Calculated properties

Formula & Case & Method & Remark & ⁶⁹Ga quadrupolar coupling constant C_Q [MHz] & Voronoi spin population of the atom [electrons] \\
\hline
GaN & Ruᵢ center, charge +1, spin 1/2, about Cs symmetry, nucleus: Ga with 4 N at 1.94 to 1.95 Å, 4.12 Å from the atom with the most spin, mean of 2 alike & PBEsol on HSE06 geometries & this charge is never the stable one & 11.0 & 0.002 \\